* GaAlSb$_2$ (R3m): r2SCAN+rVV10 formation energy from the elements -0.22 eV per atom
* TaVC (P3m1): GGA-PBEsol formation energy from the elements -0.54 eV per atom
* zinc-blende mercury(II) selenide (F-43m): r2SCAN+rVV10 formation energy from the elements -0.23 eV per atom; vs expt.: formation enthalpy -60 kJ/mol (α, 298.15 K, third-law evaluation, gas flow vapour pressure)
* delta-hafnium(III) nitride: r²SCAN formation energy from the elements -1.88 eV per atom; vs expt.: formation enthalpy -369.4 kJ/mol (NaCl type)
* CuCr2O4 (I41/amd): r2SCAN+U+rVV10 formation energy from the elements -1.93 eV per atom; vs expt.: formation enthalpy -1293 kJ/mol (298 K)
* TcIr$_3$ (P6$_3$/mmc): r²SCAN formation energy from the elements -0.17 eV per atom
* BiInTe$_2$ (R-3m): r2SCAN+rVV10 formation energy from the elements -0.29 eV per atom
* CuS2 (Pnnm): r2SCAN+rVV10 formation energy from the elements -0.21 eV per atom
* K$_2$Pb$_2$O$_3$ (I2$_1$3): r2SCAN+rVV10 formation energy from the elements -1.45 eV per atom
* Hf$_2$Ni$_3$Si (P6$_3$/mmc): r²SCAN formation energy from the elements -0.66 eV per atom
* AsTe$_2$ (P-3m1): rev-vdW-DF2 formation energy from the elements 0.01 eV per atom
* TiMoAs2 (Pmc21): r²SCAN formation energy from the elements -0.66 eV per atom